DFT results

Compound & Symmetry & System & Theory & Remark & Result \\
\hline
Nb10Si6C & P-31m & neutral Vac_Si center, 34-atom cell & r²SCAN+SOC & - & electronic DOS in a window of about ±0.4 eV centered on the Fermi energy 0.462 states/eV per atom \\
delafossite PdCoO2 & R-3m & - & LDA+U & - & electronic DOS in a window of about ±0.4 eV centered on the Fermi energy 0.215 states/eV per atom \\
Ag3AsO4 & P-43n & - & HSE06 hybrid DFT & - & electronic DOS in a window of about ±0.4 eV centered on the Fermi energy 0.004 states/eV per atom \\
CaYCu2Ge2 & P-3m1 & neutral Cu_Ge center, 24-atom cell & vdW-DF-C09 & - & electronic DOS in a window of about ±0.4 eV centered on the Fermi energy 0.468 states/eV per atom \\
TaNb3B4 & Pm-3m & - & DFT (PBEsol) & - & electronic DOS in a window of about ±0.4 eV centered on the Fermi energy 0.216 states/eV per atom; G_H 167.3 GPa; Hill-averaged Young's modulus 411.8 GPa; formation energy referenced to the Fm-3m phases of TaB and NbB -1.279 meV per atom; Poisson's ratio (Voigt–Reuss–Hill average) 0.230; longitudinal sound velocity v_l (polycrystalline) 7.393 km/s \\
Ir3Co11 & P-6m2 & - & rVV10 & - & electronic DOS in a window of about ±0.4 eV centered on the Fermi energy 1.208 states/eV per atom; spin polarisation near the Fermi level -20.21 %; largest single-site spin moment (m_max) 1.621 μ_B \\
LaCr2Si2C & P4/mmm & - & r2SCAN meta-GGA & doubtful: a missing or small moment may come from starting with too little spin, or none & electronic DOS in a window of about ±0.4 eV centered on the Fermi energy 0.638 states/eV per atom \\
Ti2GaN & P63/mmc & - & optPBE-vdW & - & electronic DOS in a window of about ±0.4 eV centered on the Fermi energy 0.448 states/eV per atom \\
Au3Ag9Sn4 & P3m1 & Pd substituting for Ag (site 4 of 9), 11.1% Pd & r²SCAN+SOC & - & electronic DOS in a window of about ±0.4 eV centered on the Fermi energy 0.335 states/eV per atom \\
WInO4 & P21/c & - & SOGGA & - & electronic DOS in a window of about ±0.4 eV centered on the Fermi energy 0.393 states/eV per atom \\
MnAu2Al & P63/mmc & neutral Au_Al center, 32-atom cell & DFT (PBEsol) & - & electronic DOS in a window of about ±0.4 eV centered on the Fermi energy 0.369 states/eV per atom; spin polarisation near the Fermi level -16.80 %; largest single-site spin moment (m_max) 4.120 μ_B \\
Sc4RhPd2In & R-3m & - & DFT (PBEsol) & - & electronic DOS in a window of about ±0.4 eV centered on the Fermi energy 0.667 states/eV per atom \\
Nb3GaC2 & P63/mmc & Si_Ga center, 1 in 8 & r2SCAN meta-GGA & - & electronic DOS in a window of about ±0.4 eV centered on the Fermi energy 0.297 states/eV per atom \\
Sc4BBi2 & I4/mmm & Sn_Bi center, 1 in 10 & N12 & - & electronic DOS in a window of about ±0.4 eV centered on the Fermi energy 0.598 states/eV per atom \\
In & I4/mmm & Nb_In center, 1 in 32 & r2SCAN meta-GGA & - & electronic DOS in a window of about ±0.4 eV centered on the Fermi energy 0.445 states/eV per atom \\
Mo3SnS6Se2 & P3m1 & neutral Se_Mo center (site 1 of 3), 36-atom cell & r2SCAN meta-GGA & - & electronic DOS in a window of about ±0.4 eV centered on the Fermi energy 0.112 states/eV per atom \\
Sn3Ge6Si & Cm & Al substituting for Sn (site 1 of 3), 1 in 9 & r2SCAN meta-GGA & - & electronic DOS in a window of about ±0.4 eV centered on the Fermi energy 0.146 states/eV per atom \\
Co2PtCu2 & C2/m & Ag substituting for Cu, 1 in 14 & DFT (PBEsol) & - & electronic DOS in a window of about ±0.4 eV centered on the Fermi energy 0.910 states/eV per atom; spin polarisation near the Fermi level -53.83 %; cell spin magnetic moment 24.01 μ_B; largest single-site spin moment (m_max) 1.701 μ_B \\
Sc6CuTe2 & P-62m & - & SCAN & - & electronic DOS in a window of about ±0.4 eV centered on the Fermi energy 1.029 states/eV per atom \\
CrMo2Co5 & Cmmm & - & optB88-vdW & - & electronic DOS in a window of about ±0.4 eV centered on the Fermi energy 1.118 states/eV per atom; spin polarisation near the Fermi level -2.82 %; largest single-site spin moment (m_max) 0.596 μ_B \\
FePt5 & P-62m & Mn substituting for Fe, 1 in 6 & r2SCAN meta-GGA & - & electronic DOS in a window of about ±0.4 eV centered on the Fermi energy 0.901 states/eV per atom; spin polarisation near the Fermi level -13.38 %; cell spin magnetic moment 32.76 μ_B; largest single-site spin moment (m_max) 4.158 μ_B \\
Sr2Ir4InSb3 & P-4m2 & neutral Ir vacancy (site 3 of 3), 40-atom cell & r²SCAN+SOC & - & electronic DOS in a window of about ±0.4 eV centered on the Fermi energy 0.521 states/eV per atom \\
LaPdP & P63/mmc & - & DFT (PBEsol) & doubtful & electronic DOS in a window of about ±0.4 eV centered on the Fermi energy 0.394 states/eV per atom \\
Hf4TaSe10 & P-3m1 & neutral F interstitial, 45-atom cell & r²SCAN+D3(BJ) & - & electronic DOS in a window of about ±0.4 eV centered on the Fermi energy 0.218 states/eV per atom \\